ScHfZnIn in P4mm by r2SCAN → worst-axis ρ0λ 38.5 ×10⁻¹⁶ Ω m², charge-current spin polarization Pj -27 %
Mn₆O₅F₇ in P1 by r²SCAN+U shifted to the HSE06 gap → refractive index n (λ → ∞) 2.07, clamped-ion dielectric permittivity ε(∞) 4.27, refractive index at a wavelength of 589 nm 2.39, zero-frequency electronic birefringence Δn(0) 0.442, Δn(589 nm) 0.743, direct-transition absorption onset at α = 1 × 10⁴ cm⁻¹ 2.21 eV
Rb₂TiOs₃O₁₂ in C2 by r2SCAN → valence band effective density of states Nv at 300 K 2.5e+20 cm⁻³, energy separation to the next valence band of the same spin 0.02 eV, energy distance to the opposite-spin VBM 0.02 eV
beta-RbSiH₃ by HSE06 → calculated band-gap energy 2.81 eV